DFT results

tetragonal Cr1 O6 Sr2 Ta1 in P4/mcc by r2SCANh (remark: not the ground state) => strong-absorption onset (α = 10 μm⁻¹) 4.413 eV, optical reflectance for 589 nm light 13.52 %, index of refraction n for 589 nm light 2.163, optical constant k at λ = 589 nm 0.000, index of refraction n for 193 nm light 2.667, optical constant k at λ = 193 nm 0.689
orthorhombic F7 Ga1 Rb1 Sc1 in Immm by evGW0@r2SCAN => strong-absorption onset (α = 10 μm⁻¹) 10.99 eV, optical reflectance for 589 nm light 3.054 %, index of refraction n for 589 nm light 1.423, optical constant k at λ = 589 nm 0.000, index of refraction n for 193 nm light 1.480, optical constant k at λ = 193 nm 0.000
cubic As4 Pb1 S8 in F-43m, at p = 4.5 GPa by TASK (remark: doubtful: so small a gap may close between the k-points) => strong-absorption onset (α = 10 μm⁻¹) 1.336 eV, optical reflectance for 589 nm light 30.36 %, index of refraction n for 589 nm light 3.404, optical constant k at λ = 589 nm 0.396, index of refraction n for 193 nm light 1.413, optical constant k at λ = 193 nm 2.241
monoclinic Br6 Ge2 Sr1 in C2/m by r2SCAN+rVV10 => strong-absorption onset (α = 10 μm⁻¹) 3.601 eV, optical reflectance for 589 nm light 16.96 %, index of refraction n for 589 nm light 2.400, optical constant k at λ = 589 nm 0.000, index of refraction n for 193 nm light 1.044, optical constant k at λ = 193 nm 1.647
chalcopyrite zinc tin diphosphide in I-42d by r²SCAN => strong-absorption onset (α = 10 μm⁻¹) 2.182 eV, optical reflectance for 589 nm light 36.45 %, index of refraction n for 589 nm light 4.013, optical constant k at λ = 589 nm 0.357, index of refraction n for 193 nm light 1.439, optical constant k at λ = 193 nm 2.540
monoclinic I3 Tl1 Zn1 in C2/m by rev-vdW-DF2 => strong-absorption onset (α = 10 μm⁻¹) 2.996 eV, optical reflectance for 589 nm light 20.51 %, index of refraction n for 589 nm light 2.655, optical constant k at λ = 589 nm 0.000, index of refraction n for 193 nm light 1.721, optical constant k at λ = 193 nm 1.375
YSc3InN5 in Imm2 by HSE => strong-absorption onset (α = 10 μm⁻¹) 2.785 eV, optical reflectance for 589 nm light 25.96 %, index of refraction n for 589 nm light 3.078, optical constant k at λ = 589 nm 0.015, index of refraction n for 193 nm light 2.600, optical constant k at λ = 193 nm 1.520
hexagonal cadmium(II) oxide in P6$_3$mc by HSE => strong-absorption onset (α = 10 μm⁻¹) 1.380 eV, optical reflectance for 589 nm light 16.43 %, index of refraction n for 589 nm light 2.077, optical constant k at λ = 589 nm 0.688, index of refraction n for 193 nm light 1.827, optical constant k at λ = 193 nm 0.611; vs measured: CdO (rock salt): refractive index = 2.49
SnGeO2 in Pc by HSE => strong-absorption onset (α = 10 μm⁻¹) 3.649 eV, optical reflectance for 589 nm light 18.62 %, index of refraction n for 589 nm light 2.518, optical constant k at λ = 589 nm 0.000, index of refraction n for 193 nm light 1.760, optical constant k at λ = 193 nm 1.298
Hf2ZrSiS8 in P-42m by r²SCAN => strong-absorption onset (α = 10 μm⁻¹) 2.343 eV, optical reflectance for 589 nm light 31.58 %, index of refraction n for 589 nm light 3.529, optical constant k at λ = 589 nm 0.346, index of refraction n for 193 nm light 1.977, optical constant k at λ = 193 nm 2.070
InS in Pnnm, +1.12% shear strain between [010] and [100] by HSE => strong-absorption onset (α = 10 μm⁻¹) 2.631 eV, optical reflectance for 589 nm light 26.24 %, index of refraction n for 589 nm light 3.100, optical constant k at λ = 589 nm 0.000, index of refraction n for 193 nm light 1.868, optical constant k at λ = 193 nm 2.033
monoclinic Ge3 Sr1 Te4 in Pm, cell parameters taken from BaGe$_3$Te$_4$ by revTPSS => strong-absorption onset (α = 10 μm⁻¹) 1.129 eV, optical reflectance for 589 nm light 46.34 %, index of refraction n for 589 nm light 4.272, optical constant k at λ = 589 nm 2.013, index of refraction n for 193 nm light 1.101, optical constant k at λ = 193 nm 1.906
TlNbF8 in Amm2 by GGA-PBEsol => strong-absorption onset (α = 10 μm⁻¹) 3.961 eV, optical reflectance for 589 nm light 10.05 %, index of refraction n for 589 nm light 1.929, optical constant k at λ = 589 nm 0.005, index of refraction n for 193 nm light 1.752
tetragonal barium titanium oxide by SCAN => strong-absorption onset (α = 10 μm⁻¹) 3.224 eV, optical reflectance for 589 nm light 18.80 %, index of refraction n for 589 nm light 2.531, optical constant k at λ = 589 nm 0.000, index of refraction n for 193 nm light 1.889, optical constant k at λ = 193 nm 0.757; vs measured: refractive index = 2.4 (average index)
triclinic Cs2 H2 S1 Se1 in P-1 by r²SCAN => strong-absorption onset (α = 10 μm⁻¹) 4.184 eV, optical reflectance for 589 nm light 8.106 %, index of refraction n for 589 nm light 1.796, optical constant k at λ = 589 nm 0.000, index of refraction n for 193 nm light 1.831, optical constant k at λ = 193 nm 0.537
cubic ordered TiRhSb$_{0.75}$As$_{0.25}$ in P-43m by DD-PBE0 => strong-absorption onset (α = 10 μm⁻¹) 2.054 eV, optical reflectance for 589 nm light 54.13 %, index of refraction n for 589 nm light 6.479, optical constant k at λ = 589 nm 0.751, index of refraction n for 193 nm light 1.742, optical constant k at λ = 193 nm 2.411